Calculated properties

Task: estimate the G0W0@ωB97X-D3(BJ)//ωB97X-D3(BJ) result for gaseous c-C4H3F5 (name: 1,1,2,2,3-pentafluorocyclobutane).
Answer: IE of occupied level 1, numbered from the top with degenerate levels merged 12.2 eV, IE of occupied level 2, numbered from the top with degenerate levels merged 13.3 eV, IE of occupied level 3, numbered from the top with degenerate levels merged 15.0 eV, IE of occupied level 4, numbered from the top with degenerate levels merged 15.5 eV, IE of occupied level 5, numbered from the top with degenerate levels merged 15.8 eV and IE of occupied level 6, numbered from the top with degenerate levels merged 16.4 eV

Q: What does DD-PBE0 + transition-state theory with r2SCAN prefactors give for interstitial H in amorphous InGaZnO4 (168-atom sample no. 6) (remark: a learned potential made the glass; the activation energy is too high, to judge by measurements)?
A: The Arrhenius pre-exponential of the diffusivity as log10(D0 in cm²/s), q = +1, T = 100–400 °C is -1.5.

Task: estimate the r²SCAN result for an O atom (bonded to 3 Ga; 3.56 Å from the defect) at an O vacancy (charge 0; the missing O was bonded to 3 Ga; nearest metals Ga at 1.5 Å, Ga at 1.6 Å, Ga at 2.1 Å, Ga at 3.6 Å and Ga at 3.7 Å) in a-GaZnO (Ga:Zn = 5:1) (remark: such values missed their lab check; a learned potential made the glass).
Answer: nuclear quadrupole coupling constant C_Q of ¹⁷O 4.23 MHz and quadrupole asymmetry parameter η 0.89

Task: estimate the HSE06 on r2SCAN geometries result for a Ga atom (bonded to 4 O at 1.84 to 1.89 Å) (the lower in coupling of 2 such) in a-GaZnO (Ga:Zn = 2:1) (pristine, quenched model 4) (remark: such values missed their lab check; a learned potential made the glass).
Answer: C_Q (e²qQ/h) of ⁷¹Ga 10.2 MHz

Task: estimate the r2SCAN-D4//ωB97X-D3(BJ) result for the gas-phase dissociative electron attachment e⁻ + La(OH)(OiPr)2 → La(OiPr)2 + OH⁻ (remark: not checked against measurements).
Answer: Eth (thermochemical, 0 K) 3.32 eV

Task: estimate the r2SCAN on r2SCAN+rVV10 geometries result for a Si atom (bonded to 4 Ta of the surface) of reacted Si2Cl6 (split into ClSi (on Ta), 5 × Cl (on Ta) and Si (on Ta)) on bare (110)-oriented tantalum surface (θ = 0.81 nm⁻²) (remark: other products may be lower).
Answer: Q_Bader of Si (ground state) -0.61 e, q_Bader(Si) with the core hole (hole charge included) -1.02 e and Bader electrons gained by the adsorbate upon core-hole creation (overestimates the charge transfer) 1.35

Q: What does transition-state theory on PBEsol give for Ni/Pd(111) (single adatom, B step, triangular microfacet) (remark: the same calculation in r2SCAN+rVV10 missed its lab check on barriers)?
A: The intralayer hop rate per path on the terrace, 25 °C is 8.9e+09 s⁻¹, the intralayer hop rate per path on the terrace, 100 °C is 2.8e+10 s⁻¹ and the intralayer hop rate per path on the terrace, 250 °C is 1e+11 s⁻¹.

Task: estimate the GGA-PBEsol result for the band of the O-H stretch of weakly hydrogen-bonded OH bonded to two Zr (one mode per cell) at the reacting site after the step O-H* + MoO2Cl2 → O-MoO2Cl* + HCl on hydroxylated m-ZrO2(001) with 7.5 bridging OH/nm² (A_cell = 1.1 nm²) (remark: such values missed their lab check in r2SCAN+rVV10; the product may have lower forms).
Answer: harmonic frequency 3533 cm⁻¹

Q: What does G0W0 from r2SCAN + r2SCAN relaxation energies give for Cu substituting for La (CuLa) in hexagonal La2O3 (remark: less sure for a partly filled d or f shell; r2SCAN misplaces the host's 4f levels; the host's gap may be too narrow; not converged with the cell's size; not checked against measurements)?
A: The transition level ε(3+/2+) measured from the VBM is 0.43 eV, the acceptor ionization energy (0/1−) is 1.81 eV and the transition level ε(1−/2−) measured from the VBM is 2.53 eV.

Task: estimate the r2SCAN on HSE06 geometries result for an Al–Zr defect pair (AlSi–ZrSi) in α-quartz SiO2 (charge 0, spin 1/2, about C1 symmetry, nucleus: Si with 4 O at 1.60 to 1.62 Å, 4.78 Å from the atom with the most spin) (remark: HSE06, which gave the structure, may spread the hole too far).
Answer: net unpaired spin inside the atomic Voronoi polyhedron 0.000 electrons

Task: estimate the r²SCAN result for the recoil ejection of Al from the surface of initially bare Al(110), then modified (added O: 8.9 per nm²) (kick along the outward normal to the Al atom, which has 2 Al-Al and 4 Al-O bonds to the surface and lies 0.49 Å below the highest atom, 0.90 nm² cell at 0 K) (remark: this method missed its lab check on differences between elements' cohesive energies).
Answer: unrelaxed removal energy of neutral Al (all atoms fixed) 13.20 eV

Task: estimate the r²SCAN result for the recoil ejection of AlF from the surface of fluorinated α-Al2O3(0001), with 15.3 bridging F per nm², then modified (O replaced by 2 F: 4.4 per nm²) (kick along the outward normal to the group AlF as a whole with ligands that it shared with its neighbours, which has 5 Al-F and 1 F-Al bonds to the surface and whose Al lies 1.17 Å below the highest atom, 1.37 nm² cell at 0 K).
Answer: pre-kick mean Al-F bond length to the surface 1.81 Å, F–Al internuclear separation for the bond holding it to the surface before the recoil is applied 1.85 Å, Al-F interatomic distance within the group, before the kick 1.79 Å, net Bader charge on the group before the kick 1.70 e, atoms-in-molecules (AIM) charge on the kicked Al before the impulse 2.55 e and average net atomic charge (Bader) per Al atom bonded to it before the recoil is applied 2.54 e

Q: What does r2SCAN-D4/SMD//B3LYP-D4 with no outer waters give for the aqueous conversion of [WO3(C2H3NO2)]²⁻ (distorted trigonal bipyramidal, singlet, ligand bound by 1 O on N and 1 carbonyl O) to [WO3(C2H4NO2)(OH)]²⁻ (octahedral, singlet, ligand bound by 1 O on N and 1 carbonyl O, protonated at amide N) (balanced by liquid water; ligand, in any protonation state: acetohydroxamate) (remark: not checked against measurements)?
A: The ΔG° at 25 °C is 19.8 kJ/mol.

Q: What does transition-state theory on rev-vdW-DF2 with r2SCAN+rVV10's prefactor give for an isolated Ga adatom on H-terminated 4H-SiC(0001) (one H per topmost Si) (remark: the same calculation in r2SCAN+rVV10 missed its lab check on barriers; only a scale, as the barrier is under 3 kT)?
A: The adatom hop rate per path along the easy diffusion direction at 25 °C is 3.5e+11 s⁻¹, the adatom hop rate per path along the easy diffusion direction at 100 °C is 4.4e+11 s⁻¹, the adatom hop rate per path along the easy diffusion direction at 250 °C is 5.8e+11 s⁻¹ and the adatom hop rate per path along the easy diffusion direction at 400 °C is 6.7e+11 s⁻¹.

Task: estimate the ωB97M-V//ωB97X-D3(BJ) result for gaseous Mn(OH)(acac) (name: (acetylacetonato)(hydroxo)manganese) (remark: not checked against measurements; spin-contaminated).
Answer: vertical EA 0.06 eV, electron affinity (adiabatic) 0.39 eV and first VDE of the corresponding monoanion 0.69 eV

Task: estimate the PBEsol ΔSCF on r2SCAN geometries result for an O atom (bonded to 4 Al at 1.84 to 2.08 Å; 2.5 Å from the defect's centre; 4.4 Å into the amorphous Al2O3 from the electrode's outer plane) at an O vacancy (3.7 Å into the amorphous Al2O3 from the electrode's outer plane) in a stack of Mo(110)/a-Al2O3/Mo(110) (+6.2 O/nm²) (remark: atoms' shifts narrowly missed their lab check; one small model of the interface; the stack has a lower, rebuilt form).
Answer: ΔEB(O 1s) relative to the same atom in the defect-free system 0.01 eV, initial-state term of ΔEB(O 1s) relative to the same atom in the defect-free model 0.29 eV and final-state relaxation contribution to the O 1s BE shift vs. the same atom with no defect -0.28 eV

Q: What does PBEsol on HSE06 geometries give for Ge on Al's site next to S on N's site in wurtzite AlN (P63mc) (charge -1, spin 1/2, about Cs symmetry, nucleus: Al with 4 N at 1.86 to 1.91 Å, 3.18 Å from the atom with the most spin, mean of 2 alike) (remark: the isotropic part lacks core polarization)?
A: The isotropic component of the aluminum-27 hyperfine interaction is 9.98 MHz and the ²⁷Al anisotropic hyperfine constant b (A∥ = a + 2b) is 0.45 MHz.

Q: What does r2SCAN+rVV10 give for a shorted capacitor of polar (Pca21) ZrO2 (001) between W(110) electrodes (8 cation planes thick, bcc W strained to fit the film, abrupt single-domain model, polarization counted from cubic fluorite, with 1/2 O removed for each outermost cation at its top interface, polarized away from the top interface, planes counted from the interface that the polarization points away from) (remark: not checked against measurements)?
A: The DOS(EF) of cation plane 7 is 0.0070 per eV per cation and the DOS(EF) of cation plane 8 is 0.18 per eV per cation.

Task: estimate the rev-vdW-DF2 result for the reaction Ni(CH2CHCH)(Cp)* → Ni(Cp)* + CH2CHCH* on Al-terminated Ni2Al3(10-11) (remark: this method puts whole depositions too far uphill).
Answer: ΔEr (each adsorbed species calculated separately) -1.03 eV

Task: estimate the BEEF-vdW + harmonic transition-state theory on rescaled rev-vdW-DF2 geometries and vibrations result for B out-diffusion at the Al/Ru-terminated RuAl(110) surface (1.3 B atoms/nm², from the lowest-energy site at a depth of 2.15–4.3 Å to the lowest-energy site within 2.15 Å below the surface) (remark: not checked against measurements).
Answer: common logarithm of the first-order rate constant (s⁻¹) at 200 °C 3.7, common logarithm of the first-order rate constant (s⁻¹) at 300 °C 5.3 and common logarithm of the first-order rate constant (s⁻¹) at 400 °C 6.5

Task: estimate the r2SCAN+rVV10 result for the reaction Si-O + CH3OH → Si-OCH3 + H-O of one molecule with one Si-O bond in amorphous Zn2SiO4 (at one 1.62 Å bond picked as typical, with the attacked Si bonded to 4 O, and the leaving O to 1 Si and 2 Zn at angles of 120° and 141° to the bond) (remark: a learned potential made the glass).
Answer: calculated Eg (Γ point, unreacted cell without the molecule) 2.75 eV, calculated zone-centre energy gap of the cell before the neighbouring molecule reacts 2.70 eV and calculated band gap Eg of the simulation cell (Γ point, product) 2.94 eV

Q: What does r²SCAN give for SrF2 (Fm-3m) (fluorite-type structure, in tension along [110], other stresses relaxed) (remark: on a k-mesh that may miss the band edges)?
A: The calculated Eg at 12.5% strain in tension is 7.04 eV.

Task: estimate the r²SCAN result for an O atom (bonded to 2 Ga and 1 Zn; 2.77 Å from the defect) at an O vacancy holding one H (charge +1; as H on metal; the missing O was bonded to 2 Ga and 2 Zn; nearest metals Zn at 1.8 Å, Ga at 1.9 Å, Ga at 2.4 Å, Zn at 2.4 Å and Ga at 3.5 Å) in a-InGaZnO (In:Ga:Zn = 1:3:6) (remark: not checked against measurements; a learned potential made the glass; without the cell's charged background, about 0.2 eV higher per unit of positive charge; with the core hole its sign may differ).
Answer: initial-state contribution to the O 1s binding energy shift from the average over O atoms in the defect-free film 0.39 eV and change in the atom's initial-state O 1s binding energy on introducing the defect -0.05 eV

Task: estimate the LAK on r2SCAN geometries result for an O atom (bonded to 4 Zn; 3.02 Å from the defect) at an O vacancy (charge +2; the missing O was bonded to 1 Ga and 2 Zn; nearest metals Ga at 1.9 Å, Zn at 2.6 Å, Zn at 3.0 Å, Ga at 3.0 Å and Zn at 3.6 Å) in a-GaZnO (Ga:Zn = 1:2) (remark: such values missed their lab check; a learned potential made the glass).
Answer: nuclear quadrupole coupling constant C_Q of ¹⁷O -1.22 MHz